Computed values

wurtzite AlN, Be-Sc pair (Be_Al–Sc_Al), charge 0, spin 1/2, about C1 symmetry, nucleus: Al with 4 N at 1.87 to 1.90 Å, 1.88 Å from the atom with the most spin, the higher in isotropic coupling's size of 2 such | DD-PBE0 on HSE06 geometries | quadrupole coupling eQVzz/h of ²⁷Al: 5.00 MHz | net spin on the atom (in its Voronoi cell): -0.002 electrons